At the rev-vdW-DF2 level, the dissociation step *CF3C(O)CC(CF)O → *CF3C(O)CCO + *CF on the (100) facet of Rh (remark: this method missed its lab check) shows an Ea from the adsorbed reactant of 0.87 eV.
At the HSE06 (partly with r2SCAN force constants) + T-matrix and Boltzmann transport level, a Mo substitutional on In (Mo_In) in InN (indium nitride) (N_defect = 1e20 cm^-3, charge state +3, free-carrier scattering omitted) (remark: the same calculation in r2SCAN missed its lab check on dopants that give free carriers; the change in the bonds probably reaches beyond the atoms calculated; from a small supercell, whose images affect the defect strongly) shows an average inverse relaxation time for phonon-defect scattering at 0.5 THz (mass term only) of 0.00048 ns⁻¹, an average inverse relaxation time for phonon-defect scattering at 1 THz (mass term only) of 0.0079 ns⁻¹, an average inverse relaxation time for phonon-defect scattering at 1.5 THz (mass term only) of 0.043 ns⁻¹, an average inverse relaxation time for phonon-defect scattering at 2 THz (mass term only) of 0.15 ns⁻¹, an average inverse relaxation time for phonon-defect scattering at 3 THz (mass term only) of 2.0 ns⁻¹ and an average inverse relaxation time for phonon-defect scattering at 4 THz (mass term only) of 3.7 ns⁻¹.
According to DFT-HSE06, the N–N complex (N_O–N_O) in Si2N2O (disilicon dinitride oxide) in Cmc21, No. 36 (charge -1, spin 1/2, about Cs symmetry, nucleus: Si with 1 O at 1.62 Å and 3 N at 1.72 to 1.73 Å, 3.14 Å from the atom with the most spin, mean of 2 alike) (remark: this charge is never the stable one; the isotropic part lacks core polarization) has an isotropic hyperfine constant a(²⁹Si) of 1.01 MHz and a ²⁹Si anisotropic hyperfine parameter b (with A∥ = a + 2b) of -0.42 MHz.
According to r2SCAN+rVV10, polar orthorhombic (Pca21) Hf0.5Zr0.5O2 with Sc on 12.5% of the cation sites and compensating vacancies on 3.12% of the O sites (in-plane cell vectors of the polar phase's (001) plane scaled by 0% biaxial strain, own orientation of lowest energy, one special quasi-random Hf14Zr14Sc4O62 cell) (remark: not checked against measurements) has a pseudocubic short-axis length of 5.044 Å, a middle pseudocubic lattice parameter of 5.084 Å and a longest pseudocubic lattice constant of 5.216 Å.
At the HSE06 on r2SCAN geometries level, an O atom (bonded to 3 Ga; 2.34 Å from the defect) at interstitial H (charge -1; as a hydroxyl; nearest metals Ga at 2.4 Å, Zn at 2.4 Å, Ga at 2.5 Å, Ga at 2.5 Å and In at 2.8 Å) in amorphous phase of In-Ga-Zn-O with 1:4:1 cation stoichiometry (remark: such values missed their lab check; a learned potential made the glass; metals trap two of the electrons, and in HSE06 such forms are almost never as stable as charge +1) shows a C_Q (e²qQ/h) of ¹⁷O of 6.44 MHz.
At the DFT-r2SCAN level, an O atom (bonded to 2 In and 1 Ga; to 3 In and 1 Ga without the defect; 3.03 Å from the defect) at interstitial H (charge +1; as a hydroxyl; nearest metals Ga at 2.5 Å, In at 2.7 Å, In at 2.8 Å, Ga at 3.1 Å and In at 3.1 Å) in a-In-Ga-O (cation ratio In:Ga = 2:1) (remark: not checked against measurements; a learned potential made the glass; includes a lasting rearrangement of the glass; without the cell's charged background, about 0.2 eV higher per unit of positive charge; with the core hole its sign may differ) shows an initial-state oxygen 1s core-electron binding energy minus its mean value in the film without defects of -0.16 eV and a defect-induced initial-state shift in the O 1s binding energy of the same atom of -0.05 eV.
At the r2SCAN+rVV10 level, Zr(NMe2)4 adsorbed on β-Si3N4(0001) with 6.0 OH and 6.0 NH per nm² (coverage 0.67 per nm², reacted: ZrC8H25N4 (with H from the surface, on O)) (remark: not checked against measurements; the surface is metastable, as it has a lower form; other products may be lower) shows a reactive adsorption energy E_ads vs. gas-phase adsorbate (more negative = stronger binding) of -2.15 eV.
At the PBE0-D3(BJ)//ωB97X-D3(BJ) level, the gas-phase dissociative ionization e⁻ + Zr(OMe)3(SMe) → Zr(OMe)3 + SMe⁺ (rearranged) + 2 e⁻ (remark: not checked against measurements) shows a thermodynamic energy threshold E_thr at 0 K of 11.57 eV.